Computed values

Compound & Symmetry & Case & Functional & Remark & Result \\
\hline
CTe$_2$ & Pbcn, No. 60 & - & LDA & - & electron band mass 0.50 mₑ \\
TiNiAl$_6$ & C2/m, No. 12 & at 2.5 GPa & LDA & - & DOS within ~0.2 eV of E$_F$ 0.416 states/eV per atom \\
Ba$_3$WO$_6$ & Fm-3m, No. 225 & at 10 GPa & r2SCAN & - & electron band mass 0.66 mₑ \\
RhAu$_4$ & Immm, No. 71 & - & r2SCAN+rVV10 & - & ΔE$_f$ 0.1 eV/atom \\
3R-WS$_2$ & R3m, No. 160 & [1-100], [11-20] shear strain component = +1.5% & GFN1-xTB (tight binding) & doubtful & electron band mass 0.88 mₑ \\
La2SiO5 & C2/c & - & PBEsol & - & average volume per atom 16 Å^3/atom \\
Ag2HgGeS2Se2 & Fmm2 & - & HSE06 & - & calculated band-gap energy 0.8 eV \\
Co$_2$Cu$_7$ & P-31m, No. 162 & - & PBEsol & - & ΔE$_f$ 0.1 eV/atom \\
TlNiScF6 & P312 & - & PBEsol & - & C$_{44}$ 12.05 GPa; largest local spin magnetic moment μ$_{spin}$ 1.687 Bohr magnetons; Poisson's ratio (Voigt–Reuss–Hill average) 0.346; polycrystalline longitudinal elastic wave velocity v$_l$ 3.468 km/s; v$_t$ (polycrystal) 1.684 km/s; Debye characteristic temperature from elastic data 220.8 K \\
YRh$_2$B$_2$C & I4/mmm, No. 139 & - & HSE06 & - & calculated band-gap energy 0.0 eV \\
Lu$_3$Ga$_2$Al$_2$N$_7$ & R3m, No. 160 & - & DD-r2SCANH+SOC & - & calculated direct band gap 2.329 eV \\
Na$_2$ScH$_5$ & P4/mmm, No. 123 & - & PBEsol & without LO-TO splitting & highest Γ-point phonon frequency 1945 cm-1 \\
C$_{14}$H$_{14}$B$_2$N$_2$O$_{12}$Pt & P-1, No. 2 & at 6 GPa & r2SCAN+D3(BJ) & - & lowest optical phonon frequency at Γ (imaginary shown as negative) 48.32 cm-1 \\
Hf$_4$Ni$_3$Au & Pm, No. 6 & - & r2SCAN & - & average volume per atom 17 Å^3/atom \\
β-MoB & Cmcm, No. 63 & +0.8% [010] uniaxial strain & HSE06 & - & strain energy 0.845 meV/atom; σ$_{uniaxial}$ (tensile > 0) 3.655 GPa \\
NaCuSe & P6$_3$/mmc, No. 194 & - & BEEF-vdW & without LO-TO splitting & highest Γ-point phonon frequency 261 cm-1 \\